DFT (PBE) gives a neutral N monovacancy (next to 1 Sc and 5 Y) in tetragonal Sc$_{3}$Y$_{2}$N$_{5}$ (I4/mmm) (50-atom supercell) a mean outward shift of the defect site's first shell of neighbours of 0.076 Å and a largest shift of a host atom of 0.132 Å.
DFT (PBEsol) predicts that a neutral Ga antisite on the Ni site in rhombohedral Mg$_{2}$Ni$_{3}$Ga (R$\bar{3}$m) (24-atom supercell) has a mean outward shift of the defect site's first shell of neighbours of 0.038 Å and a largest shift of a host atom of 0.093 Å.
DFT (PBE) gives a neutral Ta monovacancy in orthorhombic VTaO$_{4}$ (Cmmm) (24-atom supercell) a mean outward shift of the defect site's first shell of neighbours of 0.224 Å and a largest shift of a host atom of 0.315 Å.
DFT (PBE) predicts that a neutral Al monovacancy in trigonal AlB$_{2}$P$_{3}$ (P3m1) (24-atom supercell) has a mean outward shift of the defect site's first shell of neighbours of -0.274 Å and a largest shift of a host atom of 0.373 Å.
DFT (PBEsol) gives a neutral Ni antisite on the Co site in trigonal TiCoNiSi$_{6}$ (P3m1) (36-atom supercell) a mean outward shift of the defect site's first shell of neighbours of 0.025 Å and a largest shift of a host atom of 0.030 Å.
DFT (PBEsol) predicts that a neutral Br-on-Cl antisite (site 2 of 2) in Li5Cl4Br (I4/mmm) (50-atom cell) has a mean outward shift of the defect site's first shell of neighbours of 0.080 Å and a largest shift of a host atom of 0.094 Å.
DFT (PBE) predicts that a neutral Ge antisite on the Fe site in L12 Fe$_{3}$Ge (32-atom supercell) has a mean outward shift of the defect site's first shell of neighbours of 0.027 Å and a largest shift of a host atom of 0.127 Å.
rev-vdW-DF2 predicts that a neutral S antisite on the Se site (site 1 of 2) in monoclinic ordered GeS$_{0.25}$Se$_{0.5}$Te$_{0.25}$ (Pm) (32-atom supercell) has a mean outward shift of the defect site's first shell of neighbours of -0.089 Å and a largest shift of a host atom of 0.108 Å.